With r²SCAN, we obtain for potassium incorporated on the barium sublattice in BaV₃O₈ (#11) (1 out of 4) a net spin moment of the cell of 3 μB and a largest spin moment on one atom of 0.569 μB.
Calculations on hafnium incorporated on the aluminum sublattice in chalcopyrite CuAlS₂ (1 out of 10) with PBEsol+SOC yield a net spin moment of the cell of 0.956 μB, a largest spin moment on one atom of 0.495 μB and a largest orbital moment on one atom, in size of 0.204 μB.
With r2SCAN+D3(BJ)-ATM, we obtain for phosphorus incorporated on the oxygen sublattice (site 2 of 3) in Al₄CO₄ (#36) (1 out of 16) (remark: doubtful) a net spin moment of the cell of 0.500 μB and a largest spin moment on one atom of 0.178 μB.
Calculations on neutral selenium on the lead site in ordered PbSe₀.₅Te₀.₅ (#141) (calculated in a cell of 32 atoms) with optB86b-vdW (remark: doubtful: the moment doesn't fit the electron count, so bands are partly filled on this k-mesh) yield a net spin moment of the cell of 1.002 μB and a largest spin moment on one atom of 0.266 μB.